Computed values

Calculations on a random alloy of Ga0.754Al0.246P (space group F-43m, No. 216) with DFT-r2SCAN yield a cell volume per atom of 20 A^3/atom.